Calculated properties

Crystal	Space group	System	Functional	Remark	Result
β-SiC	-	substitutional Zn on the Si site, uncharged, 2 unpaired e⁻	HSE06 (partly with r2SCAN force constants) + T-matrix and Boltzmann transport	the same calculation in r2SCAN missed its lab check; leaves out scattering by the defect's spin or reorientation; may not be converged in the phonon mesh; rough, as it's largely extrapolated to long waves; rough, as its spin state depends on the k-points	κL at room temperature with 1 × 10²¹ defects/cm³ 72.7 W m-1 K-1
diamond cubic Si	Fd-3m	interstitial N, neutral, 1 unpaired electron	r2SCAN + T-matrix and Boltzmann transport	this method missed its lab check; leaves out scattering by the defect's spin or reorientation	lattice heat conductivity for 1 × 10¹⁷ defects per cubic centimetre at room temperature 165 W m-1 K-1; lattice thermal conductivity (LTC) with 1 × 10^18 defects/cm^3 at room temperature 163 W m-1 K-1; κph (T = 300 K, n_def = 1 × 10¹⁹ cm⁻³) 149 W m-1 K-1; phononic thermal conductivity at room temperature with 1 × 10²⁰ defects per cubic centimeter 100 W m-1 K-1; κL at room temperature with 1 × 10²¹ defects/cm³ 48.1 W m-1 K-1
zincblende GaSb	F-43m, No. 216	substitutional C on the Sb site, net charge -1 per defect, number density 1 x 10^20/cm^3, scattering by free charge carriers excluded	HSE06 (partly with r2SCAN force constants) + T-matrix and Boltzmann transport	the same calculation in r2SCAN missed its lab check on dopants that give free carriers; the defect's scattering is probably a little low	κL (300 K, defect IFC perturbation only) 28.5 W m-1 K-1
diamond-cubic Ge	Fd-3m	S on Ge's site, charge +1, 1 unpaired electron, no free-carrier scattering	PBEsol (partly with r2SCAN force constants) + T-matrix and Boltzmann transport	the same calculation in r2SCAN missed its lab check on dopants that give free carriers; leaves out scattering by the defect's spin or reorientation; from a small supercell, whose images affect the defect strongly; the host's gap nearly or wholly closes in this functional; sensitive to a small gap between the defect's levels	lattice heat conductivity for 1 × 10¹⁷ defects per cubic centimetre at room temperature 49.9 W m-1 K-1; lattice thermal conductivity (LTC) with 1 × 10^18 defects/cm^3 at room temperature 49.5 W m-1 K-1; κph (T = 300 K, n_def = 1 × 10¹⁹ cm⁻³) 46.5 W m-1 K-1; phononic thermal conductivity at room temperature with 1 × 10²⁰ defects per cubic centimeter 32.7 W m-1 K-1; κL at room temperature with 1 × 10²¹ defects/cm³ 13.5 W m-1 K-1
α-Al2O3	R-3c	N on O's site, charge -1, no free-carrier scattering, averaged over directions	PBEsol (partly with r2SCAN force constants) + T-matrix and Boltzmann transport	the same calculation in r2SCAN missed its lab check on dopants that give free carriers; the defect's scattering is probably a little low	lattice heat conductivity for 1 × 10¹⁷ defects per cubic centimetre at room temperature 36.5 W m-1 K-1; lattice thermal conductivity (LTC) with 1 × 10^18 defects/cm^3 at room temperature 36.4 W m-1 K-1; κph (T = 300 K, n_def = 1 × 10¹⁹ cm⁻³) 36.3 W m-1 K-1; phononic thermal conductivity at room temperature with 1 × 10²⁰ defects per cubic centimeter 35.2 W m-1 K-1; κL at room temperature with 1 × 10²¹ defects/cm³ 29.5 W m-1 K-1
cubic diamond (C)	-	W in an interstitial position, neutral charge state, defect density 1×10²⁰ cm⁻³	r2SCAN + T-matrix and Boltzmann transport	this method missed its lab check	κ_lat at room temperature with defect-induced IFC changes alone (defect mass set to zero) 737 W m-1 K-1
rutile GeO2	-	substitutional Al on the Ge site, defect charge -1, conc. 1E20 cm-3, w/o free-carrier scattering, directional avg.	r2SCAN + T-matrix and Boltzmann transport	this method missed its lab check on dopants that give free carriers; the defect's scattering is probably a little low	κL (300 K, defect IFC perturbation only) 51.7 W m-1 K-1
baddeleyite-type HfO2	-	substitutional Sn on the Hf site, defect charge -2, conc. 1E20 cm-3, w/o free-carrier scattering, directional avg.	r2SCAN + T-matrix and Boltzmann transport	this method missed its lab check on dopants that give free carriers; the defect's scattering is probably a little low; the host's anharmonic force constants fit less well than usual	κL (300 K, defect IFC perturbation only) 10.3 W m-1 K-1
cubic BN	-	substitutional Ta on the B site, net charge +2 per defect, number density 1 x 10^20/cm^3, scattering by free charge carriers excluded	r2SCAN + T-matrix and Boltzmann transport	this method missed its lab check on dopants that give free carriers; the defect's scattering is probably a little low	lattice thermal conductivity κL at room temperature for a boundary mean free path of 20 nm 53.5 W m-1 K-1; lattice thermal conductivity κL at room temperature for a boundary mean free path of 100 nm 122 W m-1 K-1; lattice thermal conductivity κL at room temperature for a boundary mean free path of 1000 nm 187 W m-1 K-1
2H-AlN	-	W in an interstitial position, neutral charge state, isotropic average	HSE06 (partly with r2SCAN force constants) + T-matrix and Boltzmann transport	the same calculation in r2SCAN missed its lab check; from a small supercell, whose images affect the defect strongly	lattice heat conductivity for 1 × 10¹⁷ defects per cubic centimetre at room temperature 338 W m-1 K-1; lattice thermal conductivity (LTC) with 1 × 10^18 defects/cm^3 at room temperature 318 W m-1 K-1; κph (T = 300 K, n_def = 1 × 10¹⁹ cm⁻³) 221 W m-1 K-1; phononic thermal conductivity at room temperature with 1 × 10²⁰ defects per cubic centimeter 81.2 W m-1 K-1
wurtzite ZnO	P63mc	Mo on Zn's site, charge +4, no free-carrier scattering, 1e20 defects/cm³, averaged over directions	HSE06 (partly with r2SCAN force constants) + T-matrix and Boltzmann transport	the same calculation in r2SCAN missed its lab check on dopants that give free carriers; the defect's scattering is probably a little low; the change in the bonds probably reaches beyond the atoms calculated; rough, as an atom is too loosely held to be harmonic	κL (300 K, defect IFC perturbation only) 18.9 W m-1 K-1
β-Ga2O3	C2/m	S on O's site, threefold (two octahedral Ga neighbors) O site, neutral, 1e20 defects/cm³, axes b < c < a	r2SCAN + T-matrix and Boltzmann transport	this method missed its lab check	a-axis phonon thermal conductivity at room temperature 13.6 W m-1 K-1; phonon thermal conductivity in the b direction at room temperature 21.1 W m-1 K-1; lattice thermal conductivity perpendicular to the ab plane at room temperature 17.5 W m-1 K-1
β-Si3N4	P6_3/m, No. 176	substitutional Er on the Si site, defect charge -1, conc. 1E20 cm-3, w/o free-carrier scattering, directional avg.	PBEsol (partly with r2SCAN force constants) + T-matrix and Boltzmann transport	the same calculation in r2SCAN missed its lab check on dopants that give free carriers; this method makes the pure crystal's conductivity far too high	phonon thermal conductivity at room temperature with the defect's mass mismatch but unchanged force constants 60.9 W m-1 K-1
zincblende Ge0.5Si0.5	F-43m, No. 216	substitutional Nb on the Ge site, off-center niobium in the +1 charge state, ordered host model, no scattering by free electrons or holes	HSE06 (partly with r2SCAN force constants) + T-matrix and Boltzmann transport	the same calculation in r2SCAN missed its lab check on dopants that give free carriers; from a small supercell, whose images affect the defect strongly; the real, disordered material conducts heat much less well	lattice heat conductivity for 1 × 10¹⁷ defects per cubic centimetre at room temperature 132 W m-1 K-1; lattice thermal conductivity (LTC) with 1 × 10^18 defects/cm^3 at room temperature 128 W m-1 K-1; κph (T = 300 K, n_def = 1 × 10¹⁹ cm⁻³) 101 W m-1 K-1; phononic thermal conductivity at room temperature with 1 × 10²⁰ defects per cubic centimeter 47.0 W m-1 K-1; κL at room temperature with 1 × 10²¹ defects/cm³ 16.1 W m-1 K-1
bixbyite In2O3	Ia-3	Al on In's site, S6-symmetric In site, charge +2, no free-carrier scattering, 1e20 defects/cm³	HSE06 (partly with r2SCAN force constants) + T-matrix and Boltzmann transport	the same calculation in r2SCAN missed its lab check on dopants that give free carriers; the defect's scattering is probably a little low; rough, as an atom is too loosely held to be harmonic	κL (300 K, defect IFC perturbation only) 7.62 W m-1 K-1
MgO	Fm-3m, No. 225	substitutional Pb on the Mg site, neutral charge state, defect density 1×10²⁰ cm⁻³	r2SCAN + T-matrix and Boltzmann transport	this method missed its lab check	lattice thermal conductivity κL at room temperature for a boundary mean free path of 20 nm 15.6 W m-1 K-1; lattice thermal conductivity κL at room temperature for a boundary mean free path of 100 nm 22.8 W m-1 K-1; lattice thermal conductivity κL at room temperature for a boundary mean free path of 1000 nm 28.2 W m-1 K-1